compound; symmetry; system; functional; result; expt.
Ti2TaMo2; R-3m; -; EAM (force field); cell volume per atom 17 Å³/atom; -
tetragonal TiGeO4; I-4m2, #119; ε_biax = -3.6% in the (110) plane; PBEsol+U; cell volume per atom 11 Å³/atom; -
monoclinic Y4Te3Se2S2; C2, #5; -; MACE-MPA-0 (machine-learned potential); cell volume per atom 29 Å³/atom; -
pyrite-type SnO2; Pa-3; -0.5% uniaxial strain along [111]; HSE06 hybrid DFT; "calculated lowest direct bandgap 2.789 eV; strain energy per atom 0.276 meV/atom; applied uniaxial stress (σ > 0 for tension) -1.616 GPa"; SnO2 (P42/mnm): band gap 3.6 eV (n-type)